First-principles data

a film of SrMg2Bi2(0001) on InGaAs2(100) [zincblende (110)] was studied in r2SCAN+rVV10, where its work of separation equals 0.773 J/m², its shortest distance across equals 2.56 Å and its interface dipole equals -0.866 eV.

Im-3m Nb(110) on Imma NiFe2O4(100) [spinel (110)] was studied in r2SCAN+rVV10 with HSE06 band edges (remark: this method failed a lab check: a barrier's change between two metals on one substrate), where its electron barrier equals 0.899 eV and its hole barrier equals 1.61 eV.

Within r2SCAN+rVV10 with HSE06 band edges, I4/mmm Na2HgO2(110) on Pnma GeS(100) is found to have a valence offset (film less substrate) of -1.87 eV and a conduction offset (film less substrate) of -0.773 eV.

Within r2SCAN+rVV10, a film of PbS(100) on BeO(10-10) is found to have a work of separation of 0.868 J/m², a shortest distance across of 2.40 Å and an interface dipole of -0.385 eV.

Within r2SCAN+rVV10 with HSE06 band edges, I4/mmm K2MgH4(001) on F-43m GaAs(100) is found to have a valence offset (film less substrate) of -2.53 eV and a conduction offset (film less substrate) of 0.771 eV.

Within r2SCAN+rVV10 with HSE06 band edges, the KI(100)/ZnSe(100) heterojunction, lattice match 2 is found to have a valence offset (film less substrate) of -1.15 eV and a conduction offset (film less substrate) of 1.22 eV.

Within r2SCAN+rVV10, a film of MgO(100) on hexagonal CdS(10-10) is found to have a work of separation of 0.416 J/m², a shortest distance across of 2.36 Å and an interface dipole of -1.17 eV.

Within r2SCAN+rVV10, a film of Nb(110) on SrWO4(001), lattice match 4 is found to have a shortest distance across of 2.20 Å and an interface dipole of 1.15 eV.

Tl(0001) on Al2O3(01−12) (corundum structure) was studied in r2SCAN+rVV10, where its spacing equals 2.65 Å.

Within r2SCAN+rVV10, a film of Au(100) on AcOBr(001) (remark: this method failed a lab check: work of separation) is found to have a work of separation of 0.451 J/m².

1L GeS in contact with TaSe2 was studied in r2SCAN+rVV10 with HSE06 band edges (remark: this method failed a lab check: a barrier's change between two contacts, against spectra), where its electron barrier equals 2.13 eV and its hole barrier equals 0.272 eV.

Within r2SCAN+rVV10, a film of CaO(100) on AlN(10-10) is found to have a work of separation of 1.33 J/m², a shortest distance across of 1.91 Å and an interface dipole of -2.60 eV.